## Ta5Os [C2/m]
r2SCAN results
magnetic moment per atom: 0.00 μB per atom

## Na2NbI6 [R-3]
r²SCAN+rVV10 results
bulk modulus K: 13 GPa